Computed values

Rh(acac) adsorbed on Al/Rh-terminated RhAl(110), acac: acetylacetonate by rev-vdW-DF2 → shortest bond from adsorbate Rh to surface Al 2.39 Å, shortest bond from adsorbate Rh to surface Rh 2.69 Å, shortest bond from adsorbate O to surface Al 1.89 Å, shortest bond from adsorbate O to surface Rh 2.21 Å, longest C-C bond length within the adsorbate 1.51 Å, longest C-O bond length within the adsorbate 1.38 Å